First-principles data

Within r2SCAN meta-GGA, monoclinic P21/c ZrO₂ co-doped with Al (3.12%) and Ta (3.12%) on the cation sublattice (unstressed, disorder represented by a single Zr₃₀AlTaO₆₄ quasirandom cell) is found to have a ⟨ε^S⟩, static relative permittivity of 20.3, a minimum principal value of the static relative permittivity tensor at fixed strain of 16.8, an intermediate principal clamped static permittivity ε^S of 21.2 and a highest principal static relative permittivity at constant strain of 23.0. Within DFT (PBEsol), monoclinic (P21/c) ZrO2 with Y on 3.12% of the cation sites and F on 1.56% of the anion sites (stress-free, one quasi-random Zr31YO63F cell) is found to have a ⟨ε^S⟩, static relative permittivity of 20.4, a minimum principal value of the static relative permittivity tensor at fixed strain of 16.8, an intermediate principal clamped static permittivity ε^S of 21.3 and a highest principal static relative permittivity at constant strain of 23.0. Within DFT-LDA, o-HfO₂ (Pca2₁, polar) ((111)-oriented film, -1% biaxial strain) (remark: not checked against measurements) is found to have a ⟨ε^S⟩, static relative permittivity of 20.5, a low-frequency dielectric constant along the growth direction at constant strain of 21.2, a mean high-frequency relative permittivity of 5.17, an ε_11^S (static, a = long axis) of 18.5, a strain-clamped static dielectric constant ε_bb of 22.6 and a static dielectric constant along the polar c axis at fixed strain of 20.4. monoclinic (P21/c) Hf0.5Zr0.5O2 (clamped to the polar phase's (011) plane at +2% biaxial strain, in its own lowest orientation, one quasi-random Hf16Zr16O64 cell) was studied in DFT-LDA (remark: not checked against measurements), where its ⟨ε^S⟩, static relative permittivity equals 20.3, its static permittivity normal to the film (at fixed strain, with its long axis at about 45° to the film's normal, its twofold axis in the film's plane and the normal within its obtuse angle) equals 21.6, its mean high-frequency relative permittivity equals 5.38, its minimum principal value of the static relative permittivity tensor at fixed strain equals 18.2, its intermediate principal clamped static permittivity ε^S equals 20.7 and its highest principal static relative permittivity at constant strain equals 22.0. a perovskite CaTiO₃ supercell of 8 formula units with 1 Ti replaced by Y and another 1 by Ta (lowest-energy configuration found, zero stress, space group P1, pseudocubic axes a ≤ b ≤ c, single-domain response at 0 K and constant strain) was studied in DFT (PBEsol) (remark: the same calculation in r2SCAN+rVV10 missed its lab check; the cell is polar, so this may be a frozen ferroelectric's response; r2SCAN+rVV10 overestimates undoped CaTiO3's permittivity), where its mean static relative permittivity equals 130, its static relative permittivity along the a axis equals 183, its static ε_r along b equals 116 and its static ε_r along c equals 90.6. Within DFT (PBEsol), rutile TiO2 with 1 Zr for Ti in 8 formula units ((110) film clamped to the lattice of RuO2, space group P1, the ideal rutile cell's axes a ≤ b, single domain at 0 K and fixed strain) (remark: the same calculation in r2SCAN+rVV10 missed its lab check; a very soft mode makes the permittivity uncertain normal to the film; functionals give different space groups; for one orientation of the dopants; the cell is polar, so this may be a frozen ferroelectric's response; undoped rutile TiO2 comes out much too soft) is found to have a mean static relative permittivity of 530, an out-of-plane static dielectric constant of 277, a static relative permittivity along the a axis of 187, a static ε_r along b of 307 and a static ε_r along c of 1110. HfO₂ doped with 12.5% Ta (cation-site basis) in the polar orthorhombic Pca2_1 phase, with 3.12% cation vacancies (cation-site basis) as charge compensation (unstressed, disorder represented by a single Hf₂₇Ta₄O₆₄ quasirandom cell) was studied in r2SCAN meta-GGA, where its ⟨ε^S⟩, static relative permittivity equals 23.7, its ε_11^S (static, a = long axis) equals 20.6, its strain-clamped static dielectric constant ε_bb equals 26.4 and its static dielectric constant along the polar c axis at fixed strain equals 24.1. Within HSE06 hybrid DFT, monoclinic (P21/c) HfO2 with Sb on 18.8% of the cation sites and compensating vacancies on 4.69% of the O sites (stress-free, one quasi-random Hf26Sb6O61 cell) is found to have a ⟨ε^S⟩, static relative permittivity of 20.2, a minimum principal value of the static relative permittivity tensor at fixed strain of 17.2, an intermediate principal clamped static permittivity ε^S of 20.1 and a highest principal static relative permittivity at constant strain of 23.4.